MACE-MPA-0 (machine-learned potential) run on Sr3LaTaAl3O12 (No. 38), uniaxial strain ∥ [100]: +1.6% finished: energy relative to the unstrained cell = 2.043 meV/atom, uniaxial stress, positive in tension = 3.388 GPa